Calculated properties

Mg2LaNbO6 (C2/m, no. 12) was studied in r2SCAN meta-GGA, where its theoretical minimum direct band gap equals 3.612 eV.

Sr2Ti2P2OF2 (I4/mmm) was studied in SevenNet-l3i5 (machine-learned potential), where its single-crystal elastic constant C44 equals 34.44 GPa, its νH equals 0.285, its vL (polycrystal) equals 5.574 km/s, its speed of sound (shear waves, polycrystal) equals 3.057 km/s and its elastic-constant Debye temperature TD equals 391.3 K.

Within OFR2, LaZrAs2 (R-3m, no. 166) is found to have a theoretical band gap Eg of 0.00 eV.

Ag2CoSiTe4 (I-42m, no. 121) was studied in mBEEF, where its electronic DOS in a window of about ±0.2 eV centered on the Fermi energy equals 0.210 states/eV per atom, its near-EF spin polarization equals -88.26 % and its highest spin moment of any atom equals 2.292 Bohr magnetons.